Computed values

Ag2F6KV (Fm-3m, #225)
functional: SevenNet-0 (machine-learned potential)
remark: without LO-TO splitting
highest Γ-point phonon frequency: 527 cm^-1